Computed values

DFT (PBE) gives monoclinic FePtSi2 (space group No. 4) (remark: doubtful: it includes the strain energy of another functional's geometry) a formation energy of -0.37 eV atom⁻¹.

SevenNet-0+D3(BJ) (machine-learned potential) gives monoclinic Sb4Se3Te3 (space group No. 8) a formation energy of -0.21 eV atom⁻¹.

MACE-MPA-0 (machine-learned potential) predicts that Pd2Pt2Si3Ge (space group Pm) has a formation energy of -0.58 eV atom⁻¹.

DFT (r2SCAN) gives monoclinic yttrium indate (space group No. 6) a formation energy of -2.79 eV atom⁻¹.

DFT (PBE) predicts that monoclinic Fe4Ni (space group No. 12) (remark: doubtful: it includes the strain energy of another functional's geometry) has a formation energy of 0.01 eV atom⁻¹.

PW91 gives In2GaAlN4 (space group Pm) (remark: doubtful: it includes the strain energy of another functional's geometry) a formation energy of -0.42 eV atom⁻¹.

DFT (PBE) gives orthorhombic IrCu3Al5 (space group No. 44) (remark: doubtful: it includes the strain energy of another functional's geometry) a formation energy of -0.18 eV atom⁻¹.

AM05 gives delta-titanium(II) hydride (remark: doubtful: it includes the strain energy of another functional's geometry) a formation energy of -0.60 eV atom⁻¹. When TiH2 (Fm-3m) is measured, the formation enthalpy is -144 kJ/mol, or -0.497 eV/atom (cubic, 298 K).